Computed values

## vitreous InGaZnO4, reaction In-O + HF → In-F + H-O of one molecule with one In-O bond, one 2.26 Å bond taken as typical, In (attacked, 6 O neighbours) and O (leaving, 2 Zn and 2 In neighbours at 90°, 99° and 132° to the bond), once reacted
r²SCAN+rVV10 results
remark: a learned potential made the glass; other bonds change too; the molecule falls apart with no barrier
In–O distance (attacked atom to leaving atom): 3.24 angstrom
interatomic distance from the attacked In center to the F of the reacting molecule: 2.10 angstrom
distance between the F of the molecule and the transferred H: 3.31 angstrom
r(leaving O···transferred H): 0.98 angstrom

## vitreous In2O3, reaction In-O + H2S → In-SH + H-O of one molecule with one In-O bond, at one 2.36 Å bond picked for a low transition state, with the attacked In bonded to 6 O, and the leaving O to 4 In at angles of 93°, 93° and 134° to the bond, in the product
r²SCAN+rVV10 results
remark: a learned potential made the glass; other bonds change too; the molecule falls apart with no barrier
In–O distance (attacked atom to leaving atom): 3.36 angstrom
interatomic distance from the attacked In center to the S of the reacting molecule: 2.56 angstrom
distance between the S of the molecule and the transferred H: 2.21 angstrom
r(leaving O···transferred H): 0.99 angstrom